Crystal  Space group  Method  Calculated E_gap [eV]
C₂₀H₂₀MnN₆O₁₀  P1̄, #2  r2SCAN+rVV10  0.28